Calculated properties

SrCO₃ (space group No. 44), V_O[0] (4-fold site), 30-atom cell, μ_i = μ_i(pure element)
functional: SevenNet-l3i5 (machine-learned potential)
formation energy E_f: 4.28 eV

Ti8C2N3 (space group C2/m), neutral N vacancy (site 2 of 2), 26-atom cell, from the pure elements
functional: HSE
remark: doubtful: it includes the strain energy of another functional's geometry
formation energy E_f: 4.71 eV

Sc₃N₂ (space group No. 164), V_N[0], Sc-rich environment, 35 atoms per supercell
functional: GGA-PBEsol
formation energy E_f: 0.50 eV

CaMoO4 (space group I41/amd), neutral Mo vacancy, 48-atom cell, from the pure elements
functional: HSE
remark: doubtful: it includes the strain energy of another functional's geometry
formation energy E_f: 17.04 eV

B₆P₂AsSb₃ (space group No. 156), P_As[0], 48-atom cell, μ_i = μ_i(pure element)
functional: GGA-PBEsol
formation energy E_f: -0.53 eV

MgSn2 (space group R32), neutral Sn vacancy (next to 4 Mg and 8 Sn), 24-atom cell, Sn-rich
functional: MS-PBEl
remark: doubtful: it includes the strain energy of another functional's geometry
formation energy E_f: 0.45 eV

CsHgAlF₆ (space group No. 149), Hᵢ[0], 27-atom cell, μ_i = μ_i(pure element)
functional: r²SCAN
formation energy E_f: 0.36 eV

Ga₂AlSb₃ (space group No. 25), Ga_Sb[0] (site 1 of 4), 24-atom cell, μ_i = μ_i(pure element)
functional: DFT-LDA
remark: doubtful: it includes the strain energy of another functional's geometry
formation energy E_f: 1.55 eV

Pd₉Au₂Zn (space group No. 123), Pd_Au[0], 24-atom cell, μ_i = μ_i(pure element)
functional: SevenNet-l3i5 (machine-learned potential)
formation energy E_f: 0.14 eV

YbRu₂P₂ (space group No. 139), V_Yb[0], 25-atom cell, μ_i = μ_i(pure element)
functional: GGA-PBEsol
formation energy E_f: 3.52 eV

Ba3LaRu2O9 (space group P63/mmc), neutral O interstitial, 30-atom cell, from the pure elements
functional: MACE-MPA-0 (machine-learned potential)
formation energy E_f: 0.20 eV

Ca₂Ni₃ZnSi₄ (space group No. 115), V_Si[0] (site 2 of 3), 30-atom cell, μ_i = μ_i(pure element)
functional: HSE
remark: doubtful: it includes the strain energy of another functional's geometry
formation energy E_f: 1.99 eV

ReTe₂, V_Te[0] (site 3 of 4) in a sheet, Te-rich environment, 36 atoms per supercell
functional: PET-OMat-S (machine-learned potential)
formation energy E_f: 2.13 eV

PbBi₃Fe₃TiO₁₂ (space group No. 1), V_Bi[0] (site 2 of 3), 40-atom cell, μ_i = μ_i(pure element)
functional: HSE
remark: not the ground state; doubtful: two programs disagree under PBEsol
formation energy E_f: 6.59 eV

Ca₃Au₄Ge₂ (space group No. 12), V_Au[0] (9-fold site), 36-atom cell, μ_i = μ_i(pure element)
functional: GGA-PBEsol
formation energy E_f: 1.46 eV

ordered Ga₀.₁₂₅Al₀.₈₇₅As₀.₅Sb₀.₅ (space group No. 160), Ga_Sb[0] (site 1 of 4), 48-atom cell, μ_i = μ_i(pure element)
functional: GGA-PBEsol
remark: doubtful
formation energy E_f: 1.61 eV